At the HSE06 hybrid DFT level, monoclinic BaO$_{6}$TiU(100) (P2$_{1}$/c, no. 14) (Ba termination above O, from the bulk band edges) shows an E$_{vac}$ − E$_{VBM}$ of 4.66 eV.
At the r2SCAN meta-GGA level, orthorhombic PdPt$_{3}$V$_{2}$(001) (Pmm2, no. 25) (Pt termination above V) shows a WF of 5.11 eV.